[harmonic transition-state theory on rev-vdW-DF2] Si2H6* → SiH3SiH2* + H* on Mo(110) precovered with 8.0 O/nm², supercell area of 1.12 nm² (remark: this method missed its lab check on clean surfaces' barriers; the layer rearranges into a higher form than its reference, and a lower one may exist): log10 of the reaction probability per collision from the gas (300 °C, if the layer doesn't block it) = 0.0
[RPBE//rev-vdW-DF2] the reaction AlFI3* → AlI3* + F* on Al-terminated Al3Ti(110) (remark: this method puts whole depositions too far uphill): reaction energy (each species adsorbed separately) = -0.25 eV
[DD-PBE0 on HSE06 geometries] wurtzite ZnO in P63mc, C on O's site, charge -1, spin 1/2, about C1 symmetry, nucleus: Zn with 1 C at 1.96 Å and 3 O at 1.98 to 2.03 Å, 1.96 Å from the atom with the most spin: quadrupole coupling eQVzz/h of ⁶⁷Zn = -16.4 MHz, net spin on the atom (in its Voronoi cell) = 0.066 electrons
[HSE06 on r²SCAN geometries] amorphous mixed oxide of indium, gallium and zinc in the atomic proportions 1:3:2, O atom (bonded to 1 Ga and 3 Zn; to 1 In, 1 Ga and 2 Zn without the defect; 2.20 Å from the defect) at an O vacancy (charge +2; the missing O was bonded to 1 In, 1 Ga and 1 Zn; nearest metals Zn at 1.7 Å, Ga at 2.0 Å, In at 2.3 Å, Ga at 2.6 Å and Ga at 2.8 Å) (remark: such values missed their lab check; a learned potential made the glass): quadrupole coupling C_Q of ¹⁷O = 3.07 MHz
[ωB97M-V/SMD//B3LYP-D4] fourth transition state in the aqueous cleavage of the Ge-O bond of Ge(OH)2F-OSiH3 (a cluster model of SiGe's oxide) by F⁻, 3 further explicit waters, etchant at 1 mol/L, associative path; at this point: Ge-O breaks: Ge-O Wiberg bond order (bond to the leaving group) = 0.13, intrinsic atomic orbital charge on the central Ge = 1.77 e, intrinsic atomic orbital charge on the leaving O = -0.88 e
[ωB97M-V/SMD//B3LYP-D4 with 12 explicit outer waters] the aqueous half-reaction [Ru(C5H7O2)(H2O)4]²⁺ + e⁻ ⇌ [Ru(C5H7O2)(H2O)4]⁺, ligand, in any protonation state: acetylacetonate (remark: the method's mean absolute error on like measurements is 0.19 V): standard reduction potential vs SHE = 0.06 V
[rev-vdW-DF2//r²SCAN+rVV10] a-Si3N4 with 4.3 NH2/nm² and 4.3 NH/nm², tris(dimethylamino)(methyl)silane adsorbed, surface cell area 1.16 nm² (remark: not checked against measurements; one patch of a glass that a learned potential made; the slab has a lower form): molecular adsorption energy (negative if bound) = -0.70 eV
[r2SCAN] 4H-SiC in P63mc, B on Si's site, 4H polytype, hexagonal (h) Si site, charge -1: on-site force constant of B (softest direction) = 15.1 eV/Å², on-site force constant of B (intermediate direction) = 15.8 eV/Å², on-site force constant of B (stiffest direction) = 15.8 eV/Å²
[CCSD(T)//ωB97X-D3(BJ)] reaction AlBr2I(g) + e⁻ → AlBr2(g) + I⁻(g) (remark: not checked against measurements): thermochemical threshold energy at 0 K = 0.43 eV
[optB88-vdW on rev-vdW-DF2 geometries] bare (111)-oriented Cu2O surface, ordered monolayer of the thiol C7H8S (R-SH → RS* + H*, R = benzyl, H* on a surface anion) (remark: not checked against measurements; a non-stoichiometric surface may be more stable; a small difference, which magnifies errors; at one density or more, the molecules pull a cation off the surface, and may etch it; at one density or more, includes a rearrangement of the surface): reaction energy per added molecule (on going from 3.23 to 4.84 per nm², negative if favourable) = -2.0 eV
[r²SCAN-D4//ωB97X-D3(BJ)] gas-phase electron–GeHBr collision process yielding the GeH⁺ fragment ion, a neutral Br atom and 2 free electrons (remark: not checked against measurements): thermochemical threshold energy at 0 K = 11.53 eV
[PBE0-D3(BJ)//ωB97X-D3(BJ)] product complex of the gas-phase reaction CoCp2 + Si(OH)4 → Co(OSi(OH)3)Cp + CpH, doublet; second reactant: a molecular model of a silanol, in a model with no Si-H; surface modeled: silica (remark: not checked against measurements): enthalpy at 298 K relative to the separated reactants = 27.1 kJ/mol
[r2SCAN] an O vacancy with added N near the interface of amorphous Al2O3 on amorphous SiO2, 0.6 Å into the amorphous Al2O3 from interface 1 (remark: one site in one model; shallow levels aren't counted; includes a wider rearrangement of the stack): stable charge with the Fermi level at the VBM of amorphous Al2O3 = 2 e, stable charge with the Fermi level at the CBM of amorphous Al2O3 = -1 e
[LC-ωPBE-D3(BJ)/SMD//B3LYP-D4] Si-H scission by H2O (aq., Si(GeH3)(SiH3)2-H cluster for SiGe), +3 explicit H2O, pure H2O, associative (remark: this method missed its lab check): Gibbs energy of the reactant complex relative to the separated reactants (25 °C) = 22.2 kJ/mol, Gibbs energy of the intermediate relative to the separated reactants (adduct, 25 °C) = 127.1 kJ/mol, Gibbs energy of the second transition state relative to the separated reactants (Si-H breaks and 2 H transfers, 25 °C) = 143.3 kJ/mol, Gibbs energy of the product complex relative to the separated reactants (25 °C) = -20.3 kJ/mol
[one-shot HSE06 on r²SCAN+rVV10 orbitals and geometries] a free-standing (111) film of 8 cation layers cut from polar orthorhombic (Pca21) Hf0.5Zr0.5O2, polar axis c, Hf and Zr in alternate planes, in-plane lattice relaxed, with areas as cut, bare (remark: not checked against measurements; the k-mesh can miss a band edge): ionisation energy (polarization's positive face) = 4.72 eV, ionisation energy (polarization's negative face) = 8.01 eV, electron affinity (polarization's positive face) = 2.01 eV, electron affinity (polarization's negative face) = 5.30 eV, calculated band gap (counting any surface states) = 2.7 eV
[PBEsol on HSE06 geometries] alpha-Al2O3, V_{Al}, charge +2, spin 3/2, about C1 symmetry, nucleus: Al with 6 O at 1.82 to 2.00 Å, 3.49 Å from the atom with the most spin (remark: a lower, rearranged state exists; the state is in doubt; the isotropic part lacks core polarization): isotropic ²⁷Al hyperfine coupling a = -6.69 MHz, axial ²⁷Al hyperfine coupling b (A∥ = a + 2b) = 0.29 MHz
[CCSD(T)//ωB97X-D3(BJ)] gas-phase electron–MoF(NH2) collision process yielding the Mo(NH2)⁺ fragment ion, a neutral F atom and 2 free electrons (remark: not checked against measurements): thermochemical threshold energy at 0 K = 12.34 eV
[r²SCAN-D4//ωB97X-D3(BJ)] the gas-phase dissociative ionization e⁻ + ZrCl3(NHMe) → ZrCl3 + NHMe⁺ (rearranged) + 2 e⁻ (remark: not checked against measurements): thermochemical threshold energy at 0 K = 10.07 eV
[r²SCAN + dilute-defect thermodynamics] Al3Y in #194, Y_{Al} (remark: not checked against measurements): effective formation energy at low temperature (stoichiometric crystal) = 3.05 eV
[PBEsol] Zr-doped wurtzite Zn0.67Mg0.33O with Zr on 4.17% of cation sites and charge-compensating vacancies on 4.17% of cation sites, no applied stress, one SQS realization with cell contents Zn28Mg16Zr2O48 (remark: the same calculation in HSE06 missed its lab check): calculated band gap (counting any defect levels) = 1.5 eV
[r²SCAN+rVV10] single Ta atom on bicrystalline freestanding monolayer h-BN, 21.8° tilt boundary, 5-7 ring structure with B-B bonds, adsorbed from below: Bader charge of Ta = 1.19 e, Hirshfeld moment of Ta = 1.17 μB, net spin moment = 1 μB, shortest Ta-N distance = 1.96 Å, shortest Ta-B distance = 2.06 Å
[ωB97X-D3(BJ)] the reactant complex of the gas-phase abstraction Ni(tmeda)Cl2 + CH3 → Ni(CH3N(CH2)CH2CH2N(CH3)CH3)Cl2 + CH4, doublet; tmeda: tetramethylethylenediamine (remark: spin-contaminated): entropy at 298 K and 1 bar relative to the separated reactants = -169.2 J/(mol K), Ni-C distance (additional bond between the two reactants) = 1.98 Å, Ni-C Mayer bond order (additional bond between the two reactants) = 0.87, total Hirshfeld charge on the first reactant's atoms = 0.00 e, net spin population on the first reactant's atoms = 1.29
[HSE06 on r²SCAN geometries] amorphous In-Ga-Zn oxide (In:Ga:Zn = 3:1:2), O atom (bonded to 3 In and 1 Ga at 1.84 to 2.53 Å), defect-free, quenched sample 3 (remark: such values missed their lab check; a learned potential made the glass): quadrupole coupling C_Q of ¹⁷O = -3.18 MHz
[HSE06 at r²SCAN's lattice] low quartz (O2Si), B_{Si}-Na_{i} associate, q = 0, point group C1: mean distance from B to 2 O neighbours (for the defect's B) = 1.434 Å
[PBEsol + Boltzmann transport with a constant relaxation time] Ge2LaPt2 in #14, r²SCAN geometry, b < c < a setting (remark: the same calculation in r2SCAN missed its lab check on Hall coefficients for a constant mean free path; so anisotropic that a polycrystal's value can lie far from the mean): ordinary weak-field Hall coefficient at 295 K (negative if electron-like) (averaged over directions) = 1.00 ×10⁻¹⁰ m³/C
[PBEsol on r²SCAN+rVV10 geometries] W(110)/m-Hf0.5Zr0.5O2(001) (P21/c)/W(110) capacitor under short-circuit boundary conditions, 8 cation planes thick, ordered alloy, clamped to the polar phase's lattice, twofold axis a along the polar phase's long axis, bcc W strained to fit the film, abrupt single-domain model (remark: not checked against measurements): energy relative to the same capacitor with a polar film = -10 meV per formula unit, part of the energy relative to the polar capacitor that comes from the two interfaces and the field = 0.38 J/m²
[LAK on r²SCAN geometries] amorphous Ga-Zn oxide (Ga:Zn = 1:5), Zn atom (bonded to 4 O; 2.58 Å from the defect) at interstitial H (charge +1; as a hydroxyl; nearest metals Zn at 2.4 Å, Zn at 2.6 Å, Zn at 2.6 Å, Zn at 2.6 Å and Zn at 2.7 Å) (remark: such values missed their lab check; a learned potential made the glass): quadrupole coupling C_Q of ⁶⁷Zn = 19.8 MHz
[RPA on r²SCAN's orbitals] single added Cu atom in borophosphosilicate glass of composition B:P:Si = 3:2:14, net charge +1, mean of the cells (remark: not checked against measurements; the glass is a bond-switching model; a lower path may be missing; from 1 of 2 cells): change from r2SCAN in the barrier to migrate 10 Å from its lowest site = -0.11 eV
[scalar-relativistic LDA] an isolated pair of neutral Cu and Se atoms, lowest electronic state found, relative to the separate atoms (remark: not checked against measurements): interaction energy (2 Å apart) = -3.540 eV
[r2SCAN] ferroelectric orthorhombic HfO2, Ca hopping between interstitial positions, path: the lowest for long-range travel along one line, charge +2 (remark: depends on the cell's size; a rival form or path lies close; it may have changed its form; not checked against measurements): migration barrier at -2% biaxial strain in the (001) plane = 2.661 eV
[HSE06] cubic SrTiO3 in Pm-3m, interstitial Fe (remark: this charge state isn't settled): distance from the Fe atom to its nearest neighbour, O (charge +4) = 1.80 Å, distance from the Fe atom to its nearest neighbour, O (charge +3) = 1.80 Å, distance from the Fe atom to its nearest neighbour, O (charge +2) = 1.88 Å, distance from the Fe atom to its nearest neighbour, O (charge +1) = 1.96 Å
[r²SCAN ΔSCF] Si, Ge_{Si}-S_{Si} associate, charge 0, atom: S with 3 Si at 2.36 to 2.39 Å and 1 Ge at 2.77 Å, part of the defect (remark: such values missed their lab check, which had only other elements; one k-point can split like atoms by about 0.3 eV): initial-state part of the S 2p shift (relative to S on Si's site at charge 0) = -0.14 eV